Relaxed structures from a DFT study of the aqueous cleavage of the Si-N bond of Si(OH)3-NHSiH3 (a cluster model of silicon nitride) by HF; 4 further explicit waters

They can include metastable forms and fragments. Learned potentials proposed many of the starting structures.

The reactants' complex (1 F, 16 H, 1 N, 7 O and 2 Si atoms, singlet), relaxed in B3LYP-D4 in a continuum of water:
27
pbc="F F F"
O -0.419 0.003 1.572
Si -0.8 -0.769 0.152
O -1.729 0.169 -0.805
O 0.658 -1.073 -0.528
N -1.725 -2.183 0.376
Si -3.388 -2.48 -0.021
F -1.173 2.765 -0.931
O 2.958 -0.685 0.754
O 1.757 1.67 1.532
O 1.56 0.611 -2.533
O 1.186 2.699 -0.903
H -1.132 0.16 2.209
H -1.551 1.138 -0.863
H 1.5 -0.995 0.006
H -1.233 -2.977 0.787
H -3.752 -3.8 0.55
H -4.276 -1.436 0.551
H -3.629 -2.514 -1.487
H -0.081 2.759 -0.913
H 2.725 0.184 1.156
H 3.133 -1.274 1.503
H 0.926 1.164 1.7
H 1.896 2.237 2.305
H 2.477 0.368 -2.733
H 1.239 -0.08 -1.909
H 1.454 2.384 0.001
H 1.421 1.956 -1.53

The products' complex (1 F, 16 H, 1 N, 7 O and 2 Si atoms, singlet), relaxed in B3LYP-D4 in a continuum of water:
27
pbc="F F F"
O 1.472 0.294 2.803
Si 1.495 0.763 1.254
O 0.472 1.963 0.889
O 1.321 -0.516 0.262
N 0.57 0.103 -2.238
Si 1.731 1.145 -3.03
F 2.973 1.388 1.076
O -1.658 1.481 -0.616
O -2.791 -0.893 0.05
O -0.638 -2.292 1.019
O -0.568 -1.259 3.568
H 0.699 -0.244 3.134
H -0.347 1.784 0.342
H 1.07 -0.323 -0.711
H 0.355 -0.765 -2.734
H 2.017 2.266 -2.103
H 2.959 0.35 -3.269
H 1.26 1.703 -4.325
H -2.337 2.17 -0.572
H -2.116 0.634 -0.369
H -0.317 0.559 -1.994
H -2.051 -1.471 0.356
H -3.155 -1.34 -0.73
H -0.459 -3.22 0.804
H 0.139 -1.775 0.695
H -0.705 -1.732 2.713
H -1.391 -0.771 3.724

An intermediate (1 F, 16 H, 1 N, 7 O and 2 Si atoms, singlet), relaxed in B3LYP-D4 in a continuum of water:
27
pbc="F F F"
O 0.977 1.103 2.684
Si 0.035 1.068 1.308
O -1.27 0.046 1.233
O 0.485 1.891 -0.09
N 1.289 -0.339 0.67
Si 2.909 0.223 0.11
F -0.943 2.357 1.831
O -0.772 0.72 -2.351
O -1.178 -2.59 0.549
O -3.083 0.66 -0.779
O 0.124 -1.746 -1.691
H 0.7 1.765 3.334
H -1.171 -0.917 1.027
H 0.148 2.798 -0.14
H 1.393 -1.029 1.422
H 3.864 -0.884 0.35
H 3.316 1.416 0.874
H 2.805 0.5 -1.335
H -2.083 -2.898 0.393
H -1.667 0.692 -1.939
H -0.205 -0.884 -2.061
H -0.234 1.182 -1.673
H -0.788 -2.46 -0.347
H -3.671 -0.102 -0.889
H -2.525 0.44 0.003
H 0.677 -2.151 -2.375
H 0.867 -0.863 -0.119
